Relaxed structures from a DFT study of an O vacancy near the interface of SiO2 on Si0.5Ge0.5(001) strained to Si

They can include metastable forms and reference structures, such as a clean host or a free molecule. Learned potentials proposed many of the starting structures, and made any amorphous part.

A periodic cell (Ge44H6O68Si89), relaxed in r2SCAN:
207
Lattice="10.8886 0 0 0 10.8886 0 0.5626 0.159 30.5215" pbc="T T T"
O 2.893 8.105 0.137
O 8.405 2.616 0.258
Si 4.396 4.121 0.649
Si 1.72 7.038 0.611
Si 3.957 9.272 0.635
Si 1.332 1.173 0.696
Si 7.296 1.503 0.77
Si 7.527 7.294 0.771
Si 9.155 9.055 0.754
Si 9.481 3.721 0.856
Si 2.818 5.353 1.903
Ge 5.647 8.177 1.949
Ge 5.731 2.757 2.047
Si 8.345 5.439 2.002
Ge 0.161 8.186 1.971
Si 2.824 10.817 2.009
Si 8.294 10.772 2.12
Ge 0.137 2.564 2.185
Ge 4.242 6.712 3.326
Ge 4.242 1.329 3.361
Si 1.562 4.017 3.412
Ge 9.747 6.733 3.436
Si 1.52 9.492 3.446
Si 7.05 4.1 3.476
Si 6.91 9.494 3.495
Ge 9.65 1.198 3.567
Si 2.924 2.703 4.804
Ge 5.597 5.374 4.846
Si 2.912 8.117 4.759
Si 8.342 8.13 4.805
Si 8.354 2.702 4.859
Ge 0.205 5.337 4.863
Ge 0.179 10.748 4.944
Ge 5.564 10.841 4.878
Ge 1.591 1.316 6.241
Ge 1.612 6.75 6.229
Ge 7.021 6.757 6.239
Si 4.198 9.447 6.232
Ge 7.005 1.329 6.257
Si 4.239 4.016 6.251
Si 9.702 4 6.263
Si 9.655 9.415 6.285
Si 8.35 5.337 7.635
Ge 5.624 8.148 7.645
Si 2.887 10.787 7.644
Ge 0.2 2.682 7.675
Ge 5.634 2.706 7.674
Si 2.917 5.356 7.655
Ge 0.196 8.104 7.66
Si 8.337 10.798 7.653
Ge 4.24 1.279 9.034
Ge 9.708 6.688 9.046
Ge 9.685 1.279 9.075
Si 1.597 4.011 9.064
Si 7.041 4.022 9.079
Ge 4.259 6.737 9.073
Si 1.566 9.46 9.068
Si 7.006 9.474 9.064
Si 8.359 8.092 10.404
Si 2.945 2.675 10.45
Si 8.357 2.669 10.495
Ge 0.206 5.312 10.476
Ge 5.666 5.352 10.488
Si 2.913 8.136 10.471
Ge 0.2 10.79 10.491
Ge 5.613 10.805 10.468
Si 9.668 9.407 11.811
Ge 1.639 1.293 11.878
Ge 6.968 1.309 11.909
Si 4.281 3.997 11.869
Si 9.724 3.983 11.894
Ge 1.618 6.699 11.872
Ge 7.068 6.75 11.892
Si 4.24 9.483 11.884
Ge 11.045 8.069 13.21
Si 8.29 10.695 13.19
Ge 0.284 2.694 13.285
Si 3.009 5.342 13.282
Si 8.392 5.322 13.29
Ge 5.633 8.147 13.254
Si 2.961 10.825 13.344
Ge 5.585 2.7 13.384
Ge 9.717 1.154 14.454
Si 1.585 9.36 14.567
Si 1.729 4.01 14.703
Si 7.029 4.065 14.728
Ge 4.385 6.71 14.722
Ge 9.717 6.706 14.711
Si 6.977 9.441 14.716
Ge 4.194 1.357 14.903
Si 8.422 2.57 15.846
Si 11 10.592 15.819
Ge 0.377 5.41 16.049
Si 2.915 8.074 16.009
Si 8.272 8.014 16.08
Ge 5.696 10.847 16.211
Ge 5.762 5.396 16.289
Si 3.128 2.997 16.37
O 1.023 0.681 16.767
Si 10.093 3.635 17.021
Si 9.491 9.554 17.231
Si 7.497 1.072 17.374
Si 4.154 9.462 17.396
Si 1.951 6.519 17.485
Si 0.697 1.994 17.642
O 2.191 2.601 17.739
O 8.534 10.77 17.802
Si 4.337 4.351 17.867
Ge 7.081 6.864 17.852
O 3.123 5.553 18.042
H 3.27 10.364 18.197
H 9.634 4.065 18.349
O 10.09 8.864 18.592
O 7.322 1.889 18.811
O 1.255 7.198 18.807
Si 5.559 8.418 18.917
O 10.89 1.413 19.025
Si 10.783 7.716 19.478
O 9.804 6.444 19.741
O 6.059 9.808 19.738
Si 8.279 5.872 19.831
O 8.289 4.199 19.992
Si 7.575 2.779 20.087
O 4.936 7.492 20.134
Si 10.744 1.605 20.585
O 6.205 2.904 20.899
O 11.156 8.452 20.888
O 8.967 1.69 20.965
O 0.647 2.908 21.039
O 4.561 0.853 21.075
Si 5.577 10.476 21.13
O 3.389 3.167 21.245
O 7.751 6.332 21.312
O 11.27 0.298 21.364
Si 4.781 2.393 21.558
Si 4.655 7.745 21.701
O 6.871 0.268 21.842
O 1.675 5.135 21.802
Si 10.775 9.697 21.82
O 9.154 9.928 21.796
Si 1.913 3.524 21.872
O 3.111 7.41 22.006
O 4.935 9.312 22.047
Si 8.422 0.441 22.075
O 5.586 6.817 22.641
Si 7.052 6.149 22.758
Si 2.33 6.24 22.784
O 5.114 2.593 23.141
O 6.946 4.574 23.168
O 1.716 2.866 23.332
O 0.451 9.418 23.293
O 8.735 0.995 23.536
O 3.397 5.381 23.642
O 1.251 6.923 23.76
O 7.852 6.949 23.916
H 2.141 3.225 24.117
Si 6.109 3.495 24.058
Si 0.62 8.258 24.414
O 7.085 2.502 24.881
Si 8.04 1.204 24.998
O 10.072 7.85 24.975
O 5.243 4.329 25.133
Si 3.849 5.136 25.162
Si 8.638 7.227 25.302
O 7.196 10.752 25.381
O 1.522 8.833 25.605
O 2.674 4.187 25.761
O 4.005 6.552 25.897
O 9.254 1.486 26.016
O 8.792 5.809 26.075
O 7.909 8.331 26.24
O 5.401 8.828 26.215
Si 6.852 9.542 26.429
H 2.914 10.717 26.526
O 0.734 2.639 26.659
Si 2.175 9.515 26.924
Si 4.515 7.67 26.952
Si 2.006 3.544 27.089
Si 10.127 2.221 27.164
O 9.364 3.605 27.542
Si 8.983 5.186 27.561
O 3.211 8.417 27.557
O 3.123 2.632 27.813
O 5.272 4.184 27.917
O 6.896 10.207 27.904
O 1.596 4.77 28.042
O 1.021 9.928 27.981
O 5.398 6.867 28.057
O 5.378 1.472 28.268
O 7.586 5.362 28.339
O 10.175 6.025 28.292
O 10.3 1.143 28.362
Si 4.562 2.845 28.521
Si 6.005 5.467 28.618
Si 6.152 0.243 29.008
Si 0.605 5.498 29.09
Si 10.998 10.729 29.057
O 9.911 9.704 29.691
O 1.455 6.67 29.801
O 5.106 10.199 29.822
H 7.788 7.234 29.86
O 7.259 0.906 29.97
O 4.412 3.146 30.103
O 10.974 4.394 30.136
H 2.484 2.231 30.231
O 5.75 5.382 30.219
O 0.978 0.294 30.334

A periodic cell (Ge44H6O68Si89, charge +2), relaxed in r2SCAN:
207
Lattice="10.8886 0 0 0 10.8886 0 0.5626 0.159 30.5215" pbc="T T T"
O 2.856 8.142 0.149
O 8.383 2.642 0.263
Si 4.371 4.136 0.601
Si 1.691 7.059 0.575
Si 3.93 9.307 0.609
Si 1.293 1.204 0.676
Si 7.276 1.523 0.748
Si 7.485 7.313 0.73
Si 9.124 9.077 0.692
Si 9.462 3.753 0.826
Si 2.793 5.374 1.883
Ge 0.112 8.202 1.946
Ge 5.612 8.193 1.932
Ge 5.688 2.768 2.028
Si 8.299 5.464 1.984
Si 2.785 10.846 1.998
Si 8.276 10.785 2.104
Ge 0.112 2.598 2.177
Ge 4.2 1.354 3.343
Ge 4.197 6.735 3.3
Si 1.525 4.051 3.389
Si 6.997 4.117 3.445
Ge 9.698 6.759 3.412
Si 1.47 9.511 3.409
Ge 9.618 1.226 3.539
Si 6.873 9.515 3.465
Si 2.87 2.723 4.8
Ge 5.537 5.391 4.837
Si 2.855 8.134 4.755
Si 8.289 8.149 4.803
Si 8.298 2.716 4.855
Ge 0.153 5.358 4.851
Ge 0.128 10.759 4.937
Ge 5.517 10.857 4.862
Ge 1.534 1.331 6.22
Ge 6.947 1.335 6.245
Si 4.178 4.032 6.241
Si 9.646 4.021 6.242
Ge 1.547 6.765 6.215
Ge 6.947 6.776 6.215
Si 4.144 9.471 6.21
Si 9.596 9.437 6.277
Si 8.264 5.347 7.62
Ge 5.552 8.165 7.65
Si 2.828 10.803 7.644
Ge 5.559 2.7 7.68
Ge 11.024 2.69 7.675
Si 2.848 5.375 7.668
Ge 11.014 8.107 7.669
Si 8.268 10.81 7.675
Ge 4.178 1.271 9.05
Ge 9.593 6.703 9.023
Si 1.498 9.478 9.047
Ge 9.618 1.3 9.074
Si 1.521 4.026 9.062
Si 6.952 4.034 9.061
Ge 4.19 6.759 9.071
Si 6.926 9.483 9.077
Si 8.258 8.085 10.44
Si 2.887 2.693 10.46
Si 8.26 2.683 10.496
Ge 10.951 5.31 10.459
Ge 5.587 5.366 10.505
Si 2.837 8.16 10.478
Ge 5.537 10.796 10.535
Ge 11.008 10.786 10.497
Ge 1.57 1.3 11.838
Ge 1.451 6.742 11.777
Si 9.565 9.417 11.817
Ge 6.901 1.343 11.935
Si 4.21 4.018 11.889
Si 9.586 3.995 11.909
Ge 6.982 6.726 11.942
Si 4.177 9.433 11.951
Ge 11.012 2.622 13.24
Si 2.773 5.358 13.159
Ge 10.936 8.078 13.225
Si 8.187 10.685 13.227
Si 2.888 10.862 13.334
Si 8.304 5.338 13.403
Ge 5.553 8.055 13.397
Ge 5.583 2.779 13.452
Ge 9.659 1.079 14.496
Si 1.466 9.435 14.511
Si 1.486 4.026 14.569
Ge 4.073 6.612 14.683
Ge 4.208 1.349 14.842
Ge 9.64 6.738 14.78
Si 6.899 9.448 14.786
Si 7.086 4.013 14.937
Si 2.781 8.185 15.912
Si 11.012 10.655 15.915
Si 8.515 2.493 15.959
Si 3.045 3.061 16.055
Ge 11.136 5.363 16.105
Si 8.274 8.119 16.173
Ge 5.653 10.884 16.287
Si 4.168 5.059 16.538
O 1.156 0.841 16.594
Si 10.159 3.544 17.238
Ge 6.363 4.848 17.164
Si 1.839 6.631 17.358
Si 4.053 9.473 17.365
Si 9.524 9.637 17.418
Si 7.468 1.099 17.509
O 2.433 2.728 17.574
Si 0.965 2.01 17.711
O 3.159 5.708 17.683
Ge 7.16 7.009 17.992
O 8.512 10.812 17.967
H 3.141 10.346 18.159
H 9.647 3.933 18.563
O 10.141 8.881 18.724
O 7.162 2.006 18.84
O 1.29 7.189 18.768
Si 5.458 8.43 18.895
O 0.559 1.251 19.075
Si 6.764 3.558 19.169
Si 10.868 7.689 19.561
O 6.049 9.81 19.595
O 9.889 6.406 19.737
O 7.934 4.471 19.873
Si 8.31 6.071 19.926
O 4.836 7.518 20.099
O 5.527 3.478 20.205
Si 11.02 1.349 20.641
O 4.837 0.987 20.861
O 9.416 1.231 20.909
O 0.47 8.285 20.969
Si 5.719 10.534 21.024
O 0.636 2.791 21.128
Si 4.755 2.551 21.303
O 3.227 3.022 21.332
O 7.906 6.587 21.408
O 0.812 10.948 21.363
Si 4.626 7.84 21.682
O 7.115 10.957 21.693
O 1.678 5.119 21.825
O 4.914 9.426 21.906
Si 11.057 9.562 21.918
Si 8.671 0.265 21.995
Si 1.816 3.491 21.975
O 9.44 9.727 21.961
O 3.113 7.434 22.053
O 5.623 6.949 22.582
O 5.438 2.727 22.761
Si 2.39 6.197 22.799
Si 7.098 6.331 22.793
O 7.061 4.752 23.149
O 0.761 9.286 23.382
O 8.826 0.874 23.478
O 1.593 2.956 23.477
O 3.525 5.335 23.569
Si 6.26 3.547 23.887
O 1.379 6.779 23.907
O 7.771 7.13 24.019
H 2.025 3.364 24.234
Si 0.731 8.13 24.505
O 7.212 2.523 24.695
Si 8.118 1.198 24.885
O 10.128 7.766 24.932
O 5.298 4.198 25.022
Si 3.966 5.097 25.093
Si 8.668 7.287 25.345
O 7.225 10.808 25.382
O 2.747 4.239 25.753
O 4.181 6.507 25.841
O 1.515 8.663 25.794
O 9.303 1.498 25.947
O 8.732 5.844 26.099
O 5.52 8.805 26.163
O 8.066 8.437 26.32
Si 6.93 9.586 26.412
H 2.946 10.641 26.494
O 0.782 2.669 26.59
Si 4.646 7.643 26.897
Si 2.043 3.567 27.041
Si 2.263 9.441 26.986
Si 10.181 2.22 27.078
O 9.424 3.599 27.508
Si 9.001 5.167 27.54
O 3.363 8.376 27.57
O 3.135 2.635 27.783
O 5.296 4.192 27.901
O 6.899 10.223 27.908
O 1.621 4.758 28.044
O 5.528 6.865 28.028
O 1.182 9.901 28.117
O 10.383 1.127 28.279
O 5.387 1.492 28.268
O 10.191 6.028 28.263
O 7.646 5.276 28.412
Si 4.565 2.861 28.484
Si 6.061 5.452 28.602
Si 6.15 0.258 28.984
Si 0.615 5.502 29.049
Si 11.035 10.733 29.034
O 9.91 9.715 29.646
O 1.451 6.686 29.774
H 7.738 7.239 29.827
O 5.093 10.233 29.823
O 7.248 0.907 29.977
O 4.378 3.166 30.076
O 10.976 4.434 30.144
H 2.449 2.238 30.191
O 5.748 5.392 30.21
O 0.879 0.33 30.399

A periodic cell (Ge44H6O68Si89, charge +2), relaxed in r2SCAN:
207
Lattice="10.8886 0 0 0 10.8886 0 0.5626 0.159 30.5215" pbc="T T T"
O 2.877 8.143 0.142
O 8.398 2.644 0.258
Si 4.409 4.13 0.583
Si 1.706 7.061 0.562
Si 3.956 9.302 0.605
Si 1.329 1.206 0.669
Si 7.301 1.512 0.734
Si 7.515 7.318 0.744
Si 9.153 9.081 0.717
Si 9.471 3.763 0.818
Si 2.827 5.376 1.866
Ge 5.641 8.204 1.937
Ge 5.727 2.775 2.022
Si 8.331 5.472 1.997
Ge 0.15 8.209 1.956
Si 2.826 10.857 1.995
Si 8.307 10.798 2.114
Ge 0.141 2.611 2.158
Ge 4.239 1.368 3.343
Ge 4.23 6.744 3.295
Si 1.56 4.059 3.381
Si 7.033 4.126 3.448
Ge 9.737 6.77 3.421
Si 1.511 9.525 3.411
Ge 9.652 1.25 3.537
Si 6.904 9.528 3.471
Si 2.913 2.743 4.801
Ge 5.586 5.416 4.836
Si 2.901 8.152 4.757
Si 8.332 8.171 4.809
Si 8.342 2.742 4.862
Ge 0.202 5.374 4.854
Ge 0.172 10.786 4.932
Ge 5.559 10.88 4.869
Ge 1.574 1.354 6.224
Ge 6.99 1.365 6.249
Si 4.229 4.065 6.236
Ge 1.597 6.786 6.22
Ge 7.002 6.798 6.226
Si 4.189 9.493 6.215
Si 9.694 4.047 6.252
Si 9.641 9.468 6.276
Si 8.339 5.389 7.644
Ge 0.187 2.721 7.686
Ge 5.618 2.751 7.682
Si 2.907 5.401 7.674
Ge 0.183 8.146 7.666
Ge 5.604 8.191 7.655
Si 2.876 10.832 7.652
Si 8.321 10.849 7.676
Ge 4.213 1.339 9.033
Ge 9.669 1.334 9.088
Si 1.582 4.054 9.07
Si 7.025 4.074 9.074
Ge 9.684 6.747 9.051
Ge 4.242 6.791 9.083
Si 1.548 9.504 9.062
Si 6.978 9.524 9.07
Si 8.333 8.148 10.435
Si 2.92 2.718 10.494
Si 8.348 2.745 10.522
Ge 5.648 5.399 10.512
Ge 11.077 5.367 10.494
Si 2.889 8.188 10.499
Ge 11.067 10.826 10.512
Ge 5.583 10.872 10.489
Si 9.641 9.462 11.842
Ge 1.601 1.326 11.899
Ge 6.942 1.395 11.896
Si 4.26 4.054 11.895
Si 9.721 4.051 11.933
Ge 1.58 6.758 11.887
Ge 7.053 6.79 11.907
Si 4.201 9.553 11.899
Si 8.261 10.799 13.192
Ge 0.248 2.709 13.345
Si 2.952 5.388 13.311
Ge 11.003 8.104 13.264
Ge 5.616 8.209 13.252
Ge 5.596 2.78 13.423
Si 8.403 5.41 13.353
Si 2.896 10.861 13.402
Ge 9.636 1.23 14.533
Si 1.492 9.406 14.643
Si 1.68 4.046 14.744
Ge 4.301 6.815 14.68
Si 6.961 9.529 14.674
Si 7.066 4.134 14.779
Ge 9.715 6.769 14.833
Ge 4.207 1.385 14.876
Si 10.956 10.722 15.927
Si 8.414 2.64 16.005
Si 2.843 8.107 16.055
Si 8.321 8.27 16.104
Ge 0.32 5.356 16.182
Ge 5.846 5.675 16.174
Ge 5.659 10.852 16.189
Si 3.127 2.976 16.369
O 1.095 0.936 16.571
Si 10.088 3.607 17.311
Si 4.008 9.602 17.383
Si 9.443 9.795 17.45
Si 7.288 1.189 17.452
Si 1.947 6.491 17.527
Si 4.417 4.502 17.573
Ge 6.974 7.216 17.743
Si 0.812 1.996 17.771
O 2.315 2.635 17.802
H 3.083 10.575 18.029
O 8.396 10.967 17.986
O 3.198 5.559 18.065
O 6.607 2.115 18.622
H 9.606 3.988 18.652
O 10.03 8.937 18.716
O 1.143 7.145 18.778
Si 5.384 8.559 18.899
O 11.2 1.153 19.052
Si 6.055 3.573 19.149
O 7.371 4.55 19.334
O 9.582 6.387 19.442
Si 10.649 7.626 19.472
Si 7.981 6.051 19.622
O 6.02 9.834 19.726
O 4.809 7.51 20.024
Si 10.841 1.204 20.634
O 5.384 3.367 20.595
O 9.243 1.093 20.938
O 11.042 8.098 20.963
O 4.689 0.855 21.089
O 0.494 2.618 21.168
O 7.719 6.365 21.198
Si 5.621 10.436 21.19
O 0.643 10.767 21.274
Si 4.589 2.385 21.611
O 3.048 2.798 21.633
Si 4.546 7.695 21.626
O 1.548 4.964 21.852
O 3.029 7.239 21.93
Si 10.898 9.409 21.904
O 6.982 10.867 21.921
O 4.814 9.261 21.974
Si 8.555 0.19 22.112
Si 1.6 3.342 22.095
O 9.304 9.642 22.116
O 5.534 6.769 22.499
Si 7.016 6.148 22.652
Si 2.319 6.053 22.771
O 5.278 2.538 23.065
O 6.978 4.575 23.052
O 0.755 9.156 23.302
O 8.794 0.905 23.533
O 3.467 5.213 23.548
O 1.223 2.936 23.608
O 1.369 6.682 23.909
O 7.748 6.95 23.852
Si 6.216 3.483 23.986
H 1.738 3.292 24.339
Si 0.683 8.035 24.458
O 7.215 2.538 24.833
O 10.054 7.689 24.798
Si 8.108 1.194 24.958
O 5.322 4.283 25.078
Si 3.925 5.082 25.083
Si 8.599 7.189 25.204
O 7.201 10.797 25.406
O 2.744 4.199 25.775
O 4.09 6.531 25.776
O 1.395 8.59 25.781
O 9.313 1.45 26.008
O 8.71 5.783 26.025
O 7.97 8.346 26.159
O 5.452 8.814 26.167
Si 6.896 9.537 26.384
H 2.862 10.575 26.372
O 0.789 2.657 26.651
Si 4.577 7.629 26.863
Si 2.184 9.4 26.929
Si 10.18 2.215 27.123
Si 2.068 3.543 27.083
O 9.403 3.594 27.508
Si 9.002 5.169 27.49
O 3.289 8.353 27.537
O 3.171 2.604 27.8
O 5.347 4.143 27.893
O 6.932 10.142 27.902
O 5.462 6.824 27.974
O 1.672 4.742 28.087
O 1.141 9.909 28.072
O 5.433 1.446 28.246
O 10.227 6.021 28.172
O 10.379 1.15 28.347
O 7.656 5.339 28.37
Si 4.615 2.817 28.482
Si 6.064 5.445 28.565
Si 6.197 0.212 28.967
Si 0.621 5.515 29.026
Si 11.046 10.734 29.046
O 9.93 9.717 29.671
O 1.44 6.706 29.767
H 7.777 7.238 29.84
O 5.129 10.208 29.814
O 7.29 0.876 29.961
O 4.444 3.125 30.076
O 10.943 4.469 30.118
H 2.472 2.251 30.185
O 5.762 5.39 30.176
O 0.948 0.302 30.39

A periodic cell (Ge44H6O68Si89), relaxed in r2SCAN:
207
Lattice="10.8886 0 0 0 10.8886 0 0.5626 0.159 30.5215" pbc="T T T"
O 2.884 8.144 0.138
O 8.399 2.651 0.255
Si 4.412 4.138 0.619
Si 1.71 7.071 0.592
Si 3.954 9.307 0.631
Si 1.337 1.229 0.706
Si 7.3 1.527 0.761
Si 9.464 3.771 0.843
Si 7.524 7.338 0.769
Si 9.163 9.094 0.751
Si 2.82 5.381 1.873
Ge 5.737 2.791 2.043
Si 8.333 5.483 2.006
Ge 0.161 8.219 1.972
Ge 5.642 8.218 1.951
Si 2.825 10.862 2.009
Si 8.298 10.81 2.121
Ge 0.126 2.621 2.179
Ge 4.227 6.75 3.315
Ge 4.238 1.377 3.362
Si 1.556 4.069 3.405
Ge 9.736 6.779 3.44
Si 1.511 9.539 3.444
Si 7.039 4.145 3.479
Si 6.902 9.542 3.493
Ge 9.641 1.253 3.566
Si 2.914 2.754 4.802
Ge 5.579 5.422 4.844
Si 2.901 8.162 4.756
Si 8.331 8.183 4.808
Si 8.344 2.753 4.866
Ge 0.198 5.385 4.864
Ge 0.167 10.799 4.942
Ge 5.555 10.89 4.879
Ge 1.574 1.372 6.239
Ge 1.597 6.803 6.233
Ge 7 6.813 6.236
Si 4.182 9.5 6.231
Ge 6.989 1.383 6.263
Si 4.223 4.071 6.257
Si 9.69 4.055 6.271
Si 9.637 9.475 6.291
Si 8.33 5.4 7.635
Si 2.868 10.843 7.643
Ge 0.188 2.735 7.684
Ge 5.617 2.762 7.68
Si 2.9 5.411 7.666
Ge 0.179 8.159 7.661
Ge 5.606 8.205 7.65
Si 8.316 10.858 7.666
Ge 4.209 1.345 9.036
Ge 9.665 1.342 9.089
Si 1.578 4.069 9.081
Si 7.022 4.088 9.082
Ge 4.239 6.8 9.084
Ge 9.68 6.754 9.052
Si 1.543 9.518 9.068
Si 6.977 9.539 9.077
Si 8.333 8.161 10.417
Si 2.918 2.729 10.475
Si 8.349 2.757 10.504
Ge 5.64 5.408 10.498
Ge 11.067 5.377 10.482
Si 2.888 8.201 10.478
Ge 11.06 10.836 10.499
Ge 5.577 10.881 10.476
Si 9.634 9.472 11.838
Ge 1.597 1.34 11.892
Ge 6.942 1.405 11.889
Si 4.253 4.063 11.892
Si 9.716 4.061 11.932
Ge 1.574 6.774 11.876
Ge 7.05 6.803 11.896
Si 4.198 9.56 11.896
Ge 11.001 8.118 13.243
Ge 5.616 8.221 13.226
Si 8.255 10.809 13.176
Ge 0.246 2.723 13.321
Si 2.943 5.402 13.286
Si 8.395 5.421 13.329
Ge 5.593 2.79 13.4
Si 2.89 10.87 13.377
Ge 9.639 1.238 14.519
Si 1.486 9.418 14.631
Si 1.676 4.061 14.73
Ge 4.301 6.826 14.659
Si 6.955 9.536 14.662
Si 7.063 4.141 14.761
Ge 9.711 6.781 14.813
Ge 4.205 1.393 14.863
Si 10.952 10.729 15.909
Si 8.408 2.648 15.978
Si 2.841 8.117 16.032
Ge 5.841 5.679 16.148
Si 8.317 8.275 16.081
Ge 0.312 5.37 16.157
Ge 5.654 10.861 16.169
Si 3.118 2.985 16.335
O 1.093 0.924 16.587
Si 10.083 3.616 17.284
Si 7.285 1.197 17.426
Si 4.003 9.61 17.368
Si 9.434 9.801 17.421
Si 4.408 4.511 17.54
Si 1.941 6.499 17.498
Ge 6.963 7.225 17.723
Si 0.809 2.015 17.753
O 2.312 2.651 17.784
H 3.081 10.577 18.027
O 8.393 10.976 17.976
O 3.192 5.567 18.052
O 6.61 2.123 18.611
H 9.599 3.994 18.626
O 10.022 8.951 18.704
O 1.14 7.153 18.763
Si 5.377 8.565 18.877
O 11.209 1.198 19.064
Si 6.046 3.583 19.119
O 7.359 4.56 19.339
O 9.577 6.398 19.439
Si 10.644 7.636 19.445
Si 7.97 6.066 19.601
O 6.02 9.832 19.727
O 4.806 7.521 20.023
Si 10.837 1.222 20.633
O 5.377 3.368 20.575
O 9.238 1.108 20.941
O 11.04 8.107 20.943
O 4.681 0.856 21.09
O 0.481 2.623 21.214
O 7.721 6.375 21.193
Si 5.619 10.439 21.18
O 0.634 10.778 21.268
Si 4.589 2.393 21.593
O 3.046 2.802 21.631
Si 4.55 7.703 21.619
O 1.552 4.97 21.865
O 3.034 7.247 21.939
Si 10.89 9.414 21.883
O 6.976 10.88 21.919
O 4.818 9.267 21.979
Si 8.55 0.197 22.105
Si 1.605 3.348 22.111
O 9.295 9.646 22.101
O 5.535 6.777 22.498
Si 7.021 6.159 22.643
Si 2.321 6.064 22.779
O 6.98 4.585 23.049
O 5.277 2.551 23.05
O 0.744 9.162 23.285
O 8.793 0.898 23.534
O 1.254 2.951 23.634
O 3.464 5.224 23.562
O 1.363 6.696 23.91
O 7.749 6.955 23.853
Si 6.215 3.491 23.977
H 1.766 3.325 24.359
Si 0.678 8.052 24.452
O 7.214 2.541 24.817
O 10.049 7.709 24.797
Si 8.111 1.201 24.96
O 5.323 4.285 25.073
Si 3.929 5.091 25.097
Si 8.597 7.201 25.209
O 7.203 10.809 25.418
O 2.748 4.213 25.793
O 4.102 6.543 25.777
O 1.398 8.617 25.764
O 9.322 1.473 25.996
O 8.717 5.8 26.031
O 7.966 8.36 26.159
O 5.45 8.828 26.182
Si 6.895 9.553 26.405
H 2.866 10.584 26.382
O 0.792 2.675 26.664
Si 4.577 7.638 26.876
Si 2.176 9.413 26.934
Si 10.181 2.227 27.131
Si 2.07 3.56 27.108
O 9.397 3.606 27.5
Si 9.004 5.184 27.503
O 3.276 8.355 27.53
O 3.175 2.621 27.816
O 5.347 4.153 27.897
O 6.932 10.159 27.916
O 5.458 6.83 27.98
O 1.668 4.764 28.096
O 1.122 9.919 28.058
O 5.427 1.449 28.245
O 10.231 6.03 28.178
O 10.369 1.152 28.337
O 7.651 5.352 28.366
Si 4.622 2.826 28.503
Si 6.06 5.451 28.587
Si 6.192 0.224 28.994
Si 0.618 5.528 29.055
Si 11.048 10.748 29.062
O 9.941 9.737 29.694
O 1.435 6.719 29.785
O 5.125 10.212 29.823
H 7.783 7.267 29.86
O 7.282 0.903 29.971
O 4.469 3.132 30.089
O 10.932 4.468 30.121
H 2.49 2.295 30.245
O 5.759 5.397 30.187
O 0.983 0.341 30.363
